Simulation summary

Q: What does r²SCAN give for substitutional Se on the Si site at the C49-TiSi₂(021)/Si(110) interface (at a coverage of 0.6 × 10¹⁴ atoms cm⁻²) (remark: another sort of site lies lower; the contact is strongly strained; an idealized interface; this method failed its lab check)?
A: The segregation energy (from the interior of Si) is -2.19 eV and the segregation energy (from the interior of C49-TiSi2) is -1.51 eV.

Q: What does r²SCAN+rVV10 with HSE06 band edges give for RbYS₂(11-20) with a SnSe₂(0001) overlayer?
A: The valence offset (film less substrate) is -0.36 eV and the conduction offset (film less substrate) is -2.31 eV.

Task: estimate the r²SCAN+rVV10 result for I41/amd HfSiO4(101) on Fd-3m C(100).
Answer: shortest distance across 1.43 Å

Task: estimate the r²SCAN+rVV10 with HSE06 band edges result for AlGaAs₂(100) [zincblende (110)] with a rhombohedral InSe(0001) overlayer.
Answer: valence offset (film less substrate) -0.25 eV and conduction offset (film less substrate) -0.87 eV

Q: What does r²SCAN give for MgCu₂ on Ge(110)?
A: The interface energy is 0.66 J/m².

Task: estimate the r²SCAN+rVV10 result for Ba₃In₂O₆(001) covered by TmTl(100).
Answer: shortest distance across 1.98 Å and interface dipole 0.97 eV

Task: estimate the r²SCAN result for Er on InP(001).
Answer: interface energy -3.43 J/m²

Task: estimate the r²SCAN+rVV10 result for Pd(111) covered by ferroelectric orthorhombic HfO₂(110) (remark: this method missed its lab check).
Answer: static permittivity of the film along the normal 20.8

Q: What does r²SCAN with HSE06 band edges give for Zr₂Si on Si(100), with interfacial La (remark: this method failed its lab check)?
A: The electron barrier is 0.37 eV and the hole barrier is 0.75 eV.

Q: What does r²SCAN+rVV10 with HSE06 band edges give for TiO₂(100) (P4₂/mnm) contacted by Nb₅Te₄(110) (remark: this method failed a lab check: a barrier's change between two metals on one substrate)?
A: The electron barrier is 0.47 eV and the hole barrier is 2.91 eV.

Task: estimate the r²SCAN+rVV10 with HSE06 band edges result for MgWO₄(010) with a Na₂PtO₂(001) overlayer.
Answer: valence offset (film less substrate) 2.44 eV and conduction offset (film less substrate) 0.82 eV

Q: What does r²SCAN with HSE06 band edges give for Nb on AlP(001) (remark: this method failed a lab check: a barrier's change between two contacts on one III–V crystal; this method failed a lab check: a barrier's change between two nitrides or other such compounds on Si or Ge)?
A: The electron barrier is 0.43 eV and the hole barrier is 1.83 eV.

Q: What does r²SCAN+rVV10 give for CaWO₄(001) with a Bi(0001) overlayer (remark: this method failed a lab check: a work of adhesion's change between two substrates)?
A: The work of separation is 0.29 J/m², the work of adhesion (at most twice the metal's surface energy) is 0.29 J/m² and the contact angle is 94 degrees.

Task: estimate the r²SCAN+rVV10 result for tetragonal BaTiO₃(100) covered by rock-salt NbN(100) (remark: this method failed a lab check: work of separation).
Answer: work of separation 1.79 J/m²

Task: estimate the r²SCAN result for ZrGe on Ge(110).
Answer: interface energy 1.16 J/m²

Q: What does r²SCAN+rVV10 give for AlNbO₄(001) covered by TiC(100)?
A: The shortest distance across is 2.09 Å and the interface dipole is -0.14 eV.

Q: What does r²SCAN+rVV10 give for P21/c MoO2(010) on R32 Ni3S2(10-11)?
A: The work of separation is 0.66 J/m², the shortest distance across is 1.92 Å and the contact potential is 1.45 eV.

Q: What does r²SCAN+rVV10 give for Ca₃BN₃(110) covered by Nb₂O₅(100)?
A: The work of separation is 1.75 J/m², the shortest distance across is 1.92 Å and the interface dipole is 2.98 eV.

Task: estimate the r²SCAN result for crystalline Ti₃Au in contact with amorphous ZrO₂, with 4.5 interfacial O atoms per nm² (remark: a learned potential made the glass; this method failed its lab check).
Answer: effective work function 3.602 eV

Q: What does r²SCAN+rVV10 with HSE06 band edges give for MgSiN₂(100) with a Rh(001) overlayer?
A: The electron barrier is 3.34 eV.

Q: What does r²SCAN+rVV10 with HSE06 band edges give for P21/c La2SiO5(10-1) on Fm-3m ZrO2(110)?
A: The valence offset (film less substrate) is -0.07 eV and the conduction offset (film less substrate) is 1.18 eV.

Q: What does r²SCAN with HSE06 band edges give for PtGa₂ on InAlP₂(110) (remark: this method failed a lab check: a barrier's change between two contacts on one III–V crystal; this method failed a lab check: a barrier's change between two nitrides or other such compounds on Si or Ge)?
A: The electron barrier is 1.16 eV and the hole barrier is 1.07 eV.

Q: What does r²SCAN give for Ti on CdZnTe₂(001)?
A: The interface energy is 0.14 J/m².

Task: estimate the r²SCAN+rVV10 with HSE06 band edges result for Pb(111) on HfSiO4(100) (zircon structure).
Answer: electron barrier 2.22 eV

Q: What does r²SCAN+rVV10 give for P42/mnm MgF2(110) on Fm-3m Al(100) (remark: an idealized interface; this method failed its lab check)?
A: The inverse interface capacitance with frozen ions is 0.7 m²/F and the added equivalent oxide thickness with frozen ions is 0.3 Å.

Task: estimate the HSE06 result for As-for-Si substitution at the TiSi₂(010)/Si(001) interface, TiSi₂ in the C54 phase (at a coverage of 1.35 × 10¹⁴ atoms cm⁻²) (remark: the contact is strongly strained; an idealized interface; the same calculation in r2SCAN failed its lab check).
Answer: energy relative to the main interface site (in place of Si, in the interior of Si) 1.03 eV, energy relative to the main interface site (in place of Si, in the third atomic layer of Si) 0.14 eV, energy relative to the main interface site (in place of Si, in the first atomic layer of Si) 0.15 eV, energy relative to the main interface site (in place of Si, in the second atomic layer of C54-TiSi2) 0.00 eV and energy relative to the main interface site (in place of Si, in the interior of C54-TiSi2) 0.22 eV

Q: What does r²SCAN+rVV10 give for HfSiO₄(101) covered by TaAs₂(10-1) (remark: this method failed a lab check: work of separation)?
A: The work of separation is 0.68 J/m².

Q: What does r²SCAN+rVV10 with HSE06 band edges give for Bi₂Se₃O₁₀(100) contacted by NiSb₂(110) (remark: this method failed a lab check: a barrier's change between two metals on one substrate)?
A: The hole barrier is 2.83 eV.

Task: estimate the r²SCAN+rVV10 with HSE06 band edges result for brookite-structured TiO₂(110) with an Ir(001) overlayer.
Answer: electron barrier 0.65 eV

Q: What does r²SCAN+rVV10 give for Ga₄GeO₈(20-1) covered by Cu(111)?
A: The shortest distance across is 2.02 Å and the interface dipole is -0.60 eV.

Q: What does r²SCAN+rVV10 with HSE06 band edges give for Cmcm NiB(010) on 4H SiC(10-10) (remark: this method failed a lab check: a barrier's change between two metals on one substrate)?
A: The electron barrier is 1.65 eV and the hole barrier is 1.50 eV.

Q: What does r²SCAN+rVV10 give for HfPdSn(110) covered by MgF₂(100)?
A: The work of separation is 0.81 J/m², the shortest distance across is 2.04 Å and the interface dipole is 0.05 eV.